Simulation summary

Compound  Space group  Theory  Remark  Result
NiPd3  I4/mmm  r2SCAN  -  average Bader volume of Ni 11.1 Å³; average Bader volume of Pd 15.0 Å³
ReH6Cl12  P-1  HSE06  -  maximum magnitude of the atomic-sphere moment μ(Re) 0.60 μ_B
Mn₄InGeC₂  P6̄m2, #187  r2SCAN  -  Mn 3d projected DOS at the Fermi level (states/eV per Mn atom) 0.47; In 5s projected DOS at the Fermi level (states/eV per In atom) 0.028; In 5p projected DOS at the Fermi level (states/eV per In atom) 0.10; Ge 4s projected DOS at the Fermi level (states/eV per Ge atom) 0.008; Ge 4p projected DOS at the Fermi level (states/eV per Ge atom) 0.082; C 2p projected DOS at the Fermi level (states/eV per C atom) 0.056
Pd₆In₂B  P4/mmm, #123  r2SCAN  metallic, and in good metals electrons carry most of the heat  K/μ 3.98; compressional wave velocity 4.45 km/s; S-wave velocity V_S 1.93 km/s; mean sound speed 2.18 km/s; characteristic Debye temperature Θ 261 K; κ_min 0.75 W/(m K)
Ir₃In₂S₂  R3̄m, #166  r2SCAN  -  Ir 5d orbital occupancy per atom 7.9; barycentre of the filled part of the Ir 5d band referenced to the Fermi energy -2.79 eV; In 5s orbital occupancy per atom 1.2; barycentre of the filled part of the In 5s band referenced to the Fermi energy -5.91 eV; In 5p orbital occupancy per atom 1.8; barycentre of the filled part of the In 5p band referenced to the Fermi energy -3.92 eV
HfRhGe  P-62m  r2SCAN  -  average partial charge on hafnium by Bader partitioning 1.67 e; average partial charge on rhodium by Bader partitioning -0.94 e; average partial charge on germanium by Bader partitioning -0.73 e
FeAlSi  I4mm, #107  r2SCAN  -  atomic volume 12 Å³ per atom
Cu₅PdCl₁₂  P1̄, #2  r2SCAN+rVV10  -  m_e* 18.00 m₀
PdIn2  Fddd  r2SCAN  -  (ρλ)_max (worst transport axis) 20.1 ×10⁻¹⁶ Ω m²
YScSe2  R3m  r2SCAN  -  principal component of the electric field gradient at the yttrium site -1.25 ×10²¹ V/m²; Y quadrupolar asymmetry parameter η_Q 0.00; principal component of the electric field gradient at the scandium site -0.41 ×10²¹ V/m²; Sc quadrupolar asymmetry parameter η_Q 0.00; Sc quadrupolar coupling constant C_Q (absolute value) 2.18 MHz; maximum scandium nuclear quadrupole resonance (NQR) frequency 0.468 MHz
Cs₂LiBiCl₆  Fm3̄m, #225  r2SCAN+rVV10  -  principal component of the electric field gradient at the cesium site 0.00 ×10²¹ V/m²; principal component of the electric field gradient at the lithium site 0.00 ×10²¹ V/m²; principal component of the electric field gradient at the bismuth site 0.00 ×10²¹ V/m²; principal component of the electric field gradient at the chlorine site 9.80 ×10²¹ V/m²; Cl quadrupolar asymmetry parameter η_Q 0.00; Cl quadrupolar coupling constant C_Q (absolute value) 19.4 MHz
Sr₂NiF₇  P2₁/c, #14  r2SCAN+U shifted to the HSE06 gap  -  index of refraction at 589 nm along a principal axis tilted 3° from a 1.57; RI at 589 nm (along b) 1.58; refractive index (589 nm, nearly ⊥ ab plane) 1.62